Simulation summary

PET-OMat-S (machine-learned potential) predicts that La$_8$As$_2$Sb$_2$SeS$_3$ in #12 has a formation energy from the elements of -1.8 eV atom⁻¹.
BEEF-vdW predicts that Li$_4$PtO$_4$ in #87 (remark: doubtful: it relaxed to a cell whose proportions differ from the given one's by over 8%) has a formation energy from the elements of -1.5 eV atom⁻¹.